DFT results

At the transition-state theory on HSE06-D3(BJ)//r²SCAN+rVV10 level, the reaction O-H* + Ru(EtCp)2 → O-Ru(EtCp)* + EtCpH (Ru(EtCp)2 = bis(ethylcyclopentadienyl)ruthenium) on monoclinic HfO2(001) after amination to coverages of 3.8 nm⁻² bridging NH2 and 3.8 nm⁻² bridging OH (at a gas pressure of 10 Pa, in a 1.06 nm² simulation cell) (remark: r2SCAN+rVV10 missed its lab check on sticking probabilities; a higher saddle may lie on the way; crowded by its periodic images; the slab has a lower form) shows a log10 of the net rate per site in s⁻¹, ignoring competing reactions (150 °C) of -16.8, a log10 of the net rate per site in s⁻¹, ignoring competing reactions (250 °C) of -13.7, a log10 of the net rate per site in s⁻¹, ignoring competing reactions (350 °C) of -11.6 and a log10 of the net rate per site in s⁻¹, ignoring competing reactions (450 °C) of -10.1.

According to rev-vdW-DF2//r²SCAN+rVV10, the reaction Ru(cymene)(chd) → Ru(cymene)* + chd (with further changes of bonds; Ru(cymene)(chd) = (1,3-cyclohexadiene)(p-cymene)ruthenium) on TiN(111), with a full layer of O in the places of the next N, and H on one O in three (0.93 nm² cell) (remark: r2SCAN+rVV10 missed its lab check on barriers; crowded by its periodic images; other bonds change too) has an activation barrier (from the adsorbed state) of 1.92 eV and a transition-state energy (relative to the separated reactants) of 0.74 eV.